Calculated properties

Formula	Space group	System	Method	Remark	Energy relative to the C222 ordering [meV/atom]
Zn3STe2	#24	-	LDA	doubtful: it includes the strain energy of another functional's geometry	9.554
Lu2Co3NiSi4	#24	-	BEEF-vdW	doubtful: it includes the strain energy of another functional's geometry	2.428
Ta2Ni3PdAu2	#72	Ibam order with 50% unlike pairs	HISS	doubtful: it includes the strain energy of another functional's geometry	-11.17
ordered MnAl1.5Ga1.5	#10	-	HISS	doubtful: it includes the strain energy of another functional's geometry	5.966